Computed values

| compound | space group | theory | remark | mixing energy relative to HfTiO4 and ZrTiO4 in the Pmmm structure [meV per atom] |
|---|---|---|---|---|
| HfZrTi2O8 | Pmmm | SCAN | doubtful: it includes the strain energy of another functional's geometry | 0.715 |